First-principles data

Calculations on a vacancy–Si defect pair (V(O)–Si(Al)) in rhombohedral LAO (space group R3̄c, #167) (lowest-energy structure taken separately for each charge) with DFT-r2SCAN (remark: rough, as the host's stress is far from linear; the pair may not be bound; not checked against measurements) yield a shift per unit pressure of the (+2/+1) defect level measured from the valence band edge, ET − EV of -10 meV/GPa and a pressure coefficient of EC − ε(+2/+1) of 4 meV/GPa.